orthorhombic CuMnSeI (I2₁2₁2₁, orthorhombic), transition: Néel by r²SCAN fit to orders => T_N^MF (total-energy mapping) 312 K, Weiss constant from a fit to ordered spin states -312 K, magnon bandwidth from energy mapping 32 meV, magnon velocity vm by energy-mapping analysis 14.2 km s⁻¹
cubic Tl₂MnF₆ (F-43m, cubic), transition: Néel by r²SCAN+U fit to orders, mean field => T_N^MF (total-energy mapping) 72 K
Co5S4Br2 (P-4m2), transition: Néel by r²SCAN+rVV10 fit to orders, mean field => T_N^MF (total-energy mapping) 587 K
tetragonal Fe₂UO₆ (P4₂/mnm, tetragonal), transition: Néel by r²SCAN+U fit to orders, mean field => T_N^MF (total-energy mapping) 444 K
tetragonal cobalt(III) fluoride (I4/mcm, tetragonal), transition: Néel by r²SCAN+U fit to orders, mean field => T_N^MF (total-energy mapping) 788 K
orthorhombic perovskite NdVO₃, transition: Néel by r²SCAN+U fit to orders => T_N^MF (total-energy mapping) 131 K, Weiss constant from a fit to ordered spin states -4 K, magnon bandwidth from energy mapping 51 meV, magnon velocity vm by energy-mapping analysis 10.9 km s⁻¹
monoclinic CrVF₄ (C2/m, monoclinic), transition: Néel by r²SCAN+rVV10 fit to orders, mean field => T_N^MF (total-energy mapping) 41 K
cubic Ba₂TiReO₆ (Fm-3m, cubic), transition: Néel by r²SCAN fit to orders => T_N^MF (total-energy mapping) 380 K, Weiss constant from a fit to ordered spin states -1098 K, magnon bandwidth from energy mapping 99 meV
monoclinic BaMnFe₃O₇ (P2₁, monoclinic), transition: Néel by r²SCAN+U fit to orders => T_N^MF (total-energy mapping) 987 K, Weiss constant from a fit to ordered spin states -1064 K, magnon bandwidth from energy mapping 115 meV, magnon velocity vm by energy-mapping analysis 32.1 km s⁻¹
monoclinic CdNiF₅ (C2/c, monoclinic), transition: Néel by r²SCAN+U fit to orders => T_N^MF (total-energy mapping) 37 K, Weiss constant from a fit to ordered spin states -22 K, magnon bandwidth from energy mapping 24 meV, magnon velocity vm by energy-mapping analysis 11.8 km s⁻¹
orthorhombic barium monoferrite (Ama2, orthorhombic), transition: Néel by r²SCAN+U+rVV10 fit to orders, mean field => T_N^MF (total-energy mapping) 1307 K
trigonal BaRu₂O₆ (P-31m, trigonal), transition: Néel by r²SCAN fit to orders => T_N^MF (total-energy mapping) 1099 K, Weiss constant from a fit to ordered spin states -1264 K, magnon bandwidth from energy mapping 201 meV, magnon velocity vm by energy-mapping analysis 68.3 km s⁻¹
tetragonal Rb₂NiMnCl₆ (P4/mmm, tetragonal) by r²SCAN+U+rVV10 fit to orders, mean field => T_N^MF (total-energy mapping) 345 K
tetragonal iron orthoniobate (I4₁md, tetragonal), transition: Néel by r²SCAN fit to orders => T_N^MF (total-energy mapping) 456 K, Weiss constant from a fit to ordered spin states -630 K, magnon bandwidth from energy mapping 50 meV, magnon velocity vm by energy-mapping analysis 15.0 km s⁻¹; vs experiment: FeNbO4 (monoclinic, P2/c): Curie-Weiss temperature -122 K (fit above 60 K, minor α-Fe2O3 impurity, Curie-Weiss fit)
MnO (F-43m), transition: Néel by r²SCAN+U fit to orders, mean field => T_N^MF (total-energy mapping) 368 K
trigonal BaMnO₂ (P3₁21, trigonal), transition: Néel by r²SCAN+U fit to orders, mean field => T_N^MF (total-energy mapping) 327 K